{"formula": "initially bare rutile TiO2(110), after replacing 2.6 O per nm² by S", "case": "reaction O(surface) + H2S(g) → S(surface) + H2O(g), lateral cell area of 1.15 nm²", "xc": "r2SCAN+rVV10", "remark": "not checked against measurements; sensitive to the slab's thickness", "mean reaction energy (from zero up to this coverage) [eV]": 0.64, "mean reaction energy (from 1.7 per nm² up to this coverage) [eV]": 0.55}
{"formula": "4H-SiC(0001) with one H on each top Si atom, after adsorbing 6.1 HF per nm²", "case": "reaction HF(g) → HF(surface, split or whole), lateral cell area of 0.98 nm²", "xc": "rev-vdW-DF2//r2SCAN+rVV10", "remark": "r2SCAN+rVV10 missed its lab check on metals; a rebuilt layer, which a real surface needn't reach; on the hexagonally stacked one of this polytype's two terraces", "mean reaction energy (from zero up to this coverage) [eV]": -0.97, "mean reaction energy (from 4.1 per nm² up to this coverage) [eV]": -1.02}
{"formula": "rearranged form of fluorinated α-Al2O3(1-102), with terminal F and bridging F, after replacing 3.3 O per nm² by 2 F each", "case": "reaction O(surface) + F2(g) → 2 F(surface) + 1/2 O2(g), lateral cell area of 1.22 nm²", "xc": "RPBE//r2SCAN+rVV10", "remark": "not checked against measurements; a rebuilt layer, which a real surface needn't reach", "mean reaction energy (from zero up to this coverage) [eV]": -4.28}
{"formula": "F/O/W(110) (10.6 F nm⁻² adsorbed after ½ ML O in threefold hollows with 2×1 order)", "case": "reaction F(g) → F(surface), lateral cell area of 1.13 nm²", "xc": "RPBE//r2SCAN+rVV10", "remark": "r2SCAN+rVV10 missed its lab check; a rebuilt layer, which a real surface needn't reach", "mean reaction energy (from zero up to this coverage) [eV]": -4.16}
{"formula": "partially F-substituted Ge(100)-(2×1):H (one H per dimer atom, 0.8 H nm⁻² exchanged for F)", "case": "reaction H(surface) + HF(g) → F(surface) + H2(g), lateral cell area of 1.28 nm²", "xc": "HSE06//r2SCAN+rVV10", "remark": "r2SCAN+rVV10 missed its lab check on metals", "mean reaction energy (from zero up to this coverage) [eV]": -0.20}
{"formula": "initially bare α-quartz SiO2(0001), closed by siloxane bridges, after replacing 3.5 O per nm² by 2 Cl each", "case": "reaction O(surface) + 2 HCl(g) → 2 Cl(surface) + H2O(g), 1.44 nm² cell", "xc": "RPA@PBEsol//r2SCAN+rVV10", "remark": "not checked against measurements; a rebuilt layer, which a real surface needn't reach", "mean reaction energy (from zero up to this coverage) [eV]": -0.32}
{"formula": "GaN(10-10), with one F on each top Ga and one H on each top N, after replacing 6.1 N per nm² by 3 F each", "case": "reaction N(surface) + 3/2 F2(g) → 3 F(surface) + 1/2 N2(g), 0.99 nm² cell", "xc": "rev-vdW-DF2//r2SCAN+rVV10", "remark": "not checked against measurements", "mean reaction energy (from zero up to this coverage) [eV]": -8.83}